According to r2SCAN, Y$_3$AuAl$_3$Sn$_2$ in P$\bar{6}$2m has a wavelength of the reflectance dip of 420 nm and a reflectance at the dip of 49 %.

At the r2SCAN level, LaCeTh$_2$N$_4$ in P2/m shows an atomic volume of 17.6 Å³ per atom.

According to r2SCAN, SbAs$_3$ in Pmmn has an electron occupation of the 5s subshell per antimony atom of 1.8, an antimony 5s band centre (filled states only, Fermi level at zero) of -9.40 eV, an electron occupation of the 5p subshell per antimony atom of 2.9, an antimony 5p band centre (filled states only, Fermi level at zero) of -3.88 eV, an electron occupation of the 4s subshell per arsenic atom of 1.8 and an arsenic 4s band centre (filled states only, Fermi level at zero) of -11.06 eV.

At the r2SCAN level, Li$_6$Si$_2$O$_7$ (lithium pyrosilicate) in P$\bar{4}$2$_1$m shows a ratio of bulk modulus to shear modulus of 1.45, a v$_l$ of 8.33 km/s, a transverse elastic wave velocity v$_t$ of 4.99 km/s, an average acoustic velocity of 5.52 km/s, a Debye temperature of 775 K and a minimum lattice thermal conductivity of 2.3 W m-1 K-1.

According to r2SCAN, K$_2$AgCr$_2$O$_8$·2H$_2$O in P$\bar{1}$ has an effective mass of holes in a direction inclined at 3° to [1$\bar{1}$$\bar{1}$] of 29 m_0.

At the r2SCAN level, Sc2Mg2Hf3 in Cmmm shows a ρλ product along the least favorable axis of 40.3 ×10⁻¹⁶ Ω m².

According to r2SCAN, Sr$_3$Zn$_2$Si$_3$ in Cmcm has an absorptive part of the interband relative permittivity at 0.5 eV of 14, an absorptive part of the interband relative permittivity at 0.75 eV of 17, an absorptive part of the interband relative permittivity at 1 eV of 16, an absorptive part of the interband relative permittivity at 1.25 eV of 12, an absorptive part of the interband relative permittivity at 1.5 eV of 13 and an absorptive part of the interband relative permittivity at 2 eV of 13.

At the HSE06 level, KAtO$_3$ in R3m shows a computed lowest direct bandgap of 2.09 eV, a computed band gap including spin-orbit coupling of 0.88 eV and a computed lowest direct bandgap including spin-orbit interaction of 0.88 eV.